Computed values

Compound & Space group & System & Theory & Remark & Result \\
\hline
tetragonal O$_{12}$Ru$_4$Sr$_3$ & I4/mmm & - & DFT (r2SCAN) & - & maximum local moment m$_{max}$ 1.32 μB; μ_0M_s 0.50 T; absolute spin polarisation at the Fermi level 86 %; E(lowest non-FM order) − E(FM) 7 meV per magnetic atom \\
monoclinic GaIrO$_{12}$W$_2$Y$_2$ & Pc & (010) surface, on: cation & DFT (r2SCAN) & - & adsorption energy for NH$_3$ bound to a cationic metal or metalloid centre -1.81 eV \\
tetragonal La$_2$NSb & P4/nmm & - & the study of doping limits (r2SCAN+rVV10, against HSE06's band edges) & - & p-type doping limit above the VBM -0.29 eV; E$_C$ − E$_F$ at the n-type doping limit -1.21 eV \\
monoclinic Cd$_2$InLiMgS$_6$Zn & P2/m & - & r2SCAN+rVV10 & - & ρ$_{calc}$ 3.80 g/cm^3; decomposition energy (negative if stable) 81 meV per atom; crystal binding energy relative to isolated atoms 3.41 eV per atom \\
orthorhombic Ga$_2$GeMgP$_4$ & Pmn2$_1$ & - & derived from HSE06, and from the study of doping limits (r2SCAN, against HSE06's band edges) & - & doping-limit window width 0.66 eV \\
TiWC2 & R3m & - & DFT (r2SCAN) & - & formation enthalpy -0.57 eV per atom \\
tetragonal AlRu$_2$Si & P4/mmm & - & DFT (r2SCAN) & - & ρ$_{calc}$ 8.40 g/cm^3; decomposition energy (negative if stable) -13 meV per atom; crystal binding energy relative to isolated atoms 5.98 eV per atom; DOS at E$_F$ 0.41 per eV per atom \\
GaAl15C4O16 & Pm & - & DFT (r2SCAN) & - & formation enthalpy -2.44 eV per atom \\
tetragonal As$_2$Ni$_4$Zr & P4$_2$/mnm & (110) surface, no spin & DFT (LDA) & - & surface energy γ 1.93 J/m^2 \\
orthorhombic MgO$_5$Si$_2$ & Ima2 & (100) surface & DFT (r2SCAN) & may be polar & surface energy γ 3.77 J/m^2 \\
rhombohedral lithium indium oxide & R$\bar{3}$m & - & a fit to the RPA's screening (on r2SCAN's bands) & - & inverse screening radius 1.41 Å⁻¹ \\
orthorhombic Bi$_6$O$_{13}$Sr$_4$ & Amm2 & - & r2SCAN+rVV10, with faces that a learned potential relaxed and DFT didn't & - & energy of formation of a 5 nm nanocrystal based on surface slabs optimised with an ML potential instead of DFT -1.918 eV per atom \\
monoclinic CoCu$_4$Ni$_3$V$_4$ & P2/m & - & DFT (r2SCAN) & - & ρ$_{calc}$ 8.29 g/cm^3; crystal binding energy relative to isolated atoms 4.49 eV per atom; DOS at E$_F$ 0.678 per eV per atom \\
orthorhombic AlCrO$_6$V$_2$ & Ibca & - & hybrid DFT (HSE06) & - & maximum local moment m$_{max}$ 2.44 μB; E(lowest non-FM order) − E(FM) -16 meV per magnetic atom \\
tetragonal STa$_4$Zr & P4/nmm & - & DFT (r2SCAN) & - & formation enthalpy -0.54 eV per atom \\
triclinic La$_7$Mo$_8$O$_{24}$ & P1 & - & r2SCAN+U & - & magnetic moment 0.08 μB per atom \\
trigonal O$_{21}$Pb$_6$Rb$_6$Si$_2$Ti$_4$ & P$\bar{3}$1m & - & DFT (r2SCAN) & - & electronic dielectric permittivity ε$_{el}$ (r2SCAN meta-GGA) 3.53 \\
orthorhombic NPt$_2$Y$_4$ & Pbam & - & DFT (r2SCAN) & - & magnetic moment 0.00 μB per atom \\
trigonal Fe$_2$Ge & P$\bar{3}$m1 & - & DFT (r2SCAN) & - & modulus of elasticity in shear 51 GPa; E-modulus 135 GPa \\
orthorhombic BaCH$_4$ & Pnma & - & DFT (r2SCAN) & - & magnetic moment 0.00 μB per atom \\
beta-MoGe2 & I4/mmm & - & DFT (r2SCAN) & - & modulus of elasticity in shear 152 GPa; E-modulus 354 GPa \\
orthorhombic Al$_5$ZnZr$_8$ & Cmmm & (100) surface & DFT (r2SCAN) & - & surface energy γ 1.95 J/m^2 \\
orthorhombic As$_2$Cs$_4$S$_2$Zn$_3$ & Cccm & (100) surface & HSE06, as a correction to r2SCAN+rVV10 & - & HSE06 ionisation potential (IP) 1.90 eV; E$_{vac}$ − E$_{CBM}$ (HSE06, most stable face) -0.46 eV \\
tetragonal Au$_4$CaInZn & I$\bar{4}$m2 & H interstitial (H$_\text{i}$) & MS2 & in a cell of 14 atoms & H binding energy (one added atom) -0.57 eV; relaxation volume of one H interstitial 2.2 Å³ \\